Computed values

amorphous InGaZnO₄ cooled from the melt at 3 K/ps, In atom (bonded to 6 O; 3.91 Å from the defect) at interstitial H (charge +1; as a hydroxyl; nearest metals Zn at 2.4 Å, In at 2.7 Å, Zn at 2.9 Å, Ga at 3.0 Å and Zn at 3.0 Å); HSE06 on r2SCAN geometries (remark: such values missed their lab check, which had only other elements; a learned potential made the glass; includes a lasting rearrangement of the glass); ¹¹⁵In nuclear quadrupole coupling constant (C_Q) -119 MHz
In-Ga-Zn oxide (amorphous, 5:1:6 metal atomic ratio), In atom (bonded to 6 O; to 5 O without the defect; 3.67 Å from the defect) at interstitial H (charge -1; as H on metal; nearest metals In at 1.9 Å, In at 2.0 Å, In at 2.2 Å, Zn at 2.9 Å and In at 3.5 Å); r2SCAN (remark: such values missed their lab check, which had only other elements; a learned potential made the glass; usually not the lowest form at this charge; includes a lasting rearrangement of the glass); ¹¹⁵In nuclear quadrupole coupling constant (C_Q) -129 MHz; quadrupole asymmetry parameter η 0.75
In-Ga-Zn oxide (amorphous, 1:3:2 metal atomic ratio), In atom (bonded to 5 O at 2.06 to 2.23 Å), no defects, quench #3; r2SCAN (remark: such values missed their lab check, which had only other elements; a learned potential made the glass; the sign means little, as η is near 1); ¹¹⁵In nuclear quadrupole coupling constant (C_Q) -258 MHz; quadrupole asymmetry parameter η 0.98
amorphous In-Zn oxide (In:Zn = 1:3), In atom (bonded to 5 O; 3.98 Å from the defect) at interstitial H (charge -1; as H on metal; nearest metals In at 2.0 Å, In at 2.1 Å, Zn at 2.4 Å, Zn at 2.6 Å and Zn at 2.7 Å); HSE06 on r2SCAN geometries (remark: such values missed their lab check, which had only other elements; a learned potential made the glass; usually not the lowest form at this charge); ¹¹⁵In nuclear quadrupole coupling constant (C_Q) -307 MHz